r2SCAN meta-GGA run on titanium molybdenum indium carbide Ti2Mo4In3C3 (C2/c) finished: field gradient Vzz (Ti) = 1.11 ×10²¹ V/m², field gradient's asymmetry (Ti) = 0.76, quadrupole coupling size (Ti) = 6.66 MHz, highest NQR line (Ti) = 1.34 MHz
HSE06 hybrid DFT run on palladium oxide PdO2 (Cmce) finished: computed band gap = 2.56 eV
r2SCAN meta-GGA run on As1 Be1 Na1 O4 (I-4) finished: electron mass (in the ab plane) = 0.55 m_e, electron mass (along c) = 0.50 m_e
r2SCAN meta-GGA run on TlGeRuO6 (P312) finished: mean electron mass = 2.60 m_e
HSE06 hybrid DFT run on barium tin sulfide BaSnS2 (Pm) finished: computed band gap = 1.29 eV; vs experiment: BaSnS2 (monoclinic, P21/c): band gap 2.4 eV
HSE06 hybrid DFT run on rubidium silver cadmium fluoride Rb3AgCd2F9 (P-3m1) finished: computed least direct gap = 1.42 eV
r2SCAN+U run on CaMoF6 (C2/m) finished: electron mass (along b) = 3.5 m_e, electron mass (along c) = 4.8 m_e
r2SCAN meta-GGA run on Fe6Pd5Pt (Immm) finished: plasma frequency = 6.12 eV, rms Fermi velocity = 5.71 ×10⁵ m/s, resistivity times mean free path = 9.34 ×10⁻¹⁶ Ω m², lowest plasma frequency = 6.09 eV, highest plasma frequency = 6.15 eV, resistivity times mean free path along best axis = 8.72 ×10⁻¹⁶ Ω m²
r2SCAN meta-GGA run on La5ZnSi3 (P-62m) finished: states at the Fermi level per eV per atom of its element (La 5d) = 0.90, states at the Fermi level per eV per atom of its element (La 4f) = 0.094, states at the Fermi level per eV per atom of its element (Zn 3d) = 0.006, states at the Fermi level per eV per atom of its element (Si 3p) = 0.23
r2SCAN meta-GGA run on magnesium mercury fluoride Mg2HgF6 (P-31m) finished: energy of formation = -3.06 eV/atom
r2SCAN with spin–orbit coupling run on TlMgGaO4 (R3m) finished: valence spin splitting = 1 meV, valence spin splitting coefficient α = 0.07 eV Å, conduction spin splitting = 0.00 meV, conduction spin splitting coefficient α = 0.05 eV Å
r2SCAN meta-GGA run on NbFe2Pt9 intermetallic (P4/mmm) finished: electrons per atom (filled shells, Nb 4d) = 4.1, band centre from the Fermi level (filled shells, Nb 4d) = -4.06 eV, electrons per atom (filled shells, Fe 3d) = 6.3, band centre from the Fermi level (filled shells, Fe 3d) = -4.28 eV, electrons per atom (filled shells, Pt 5d) = 9.0, band centre from the Fermi level (filled shells, Pt 5d) = -3.81 eV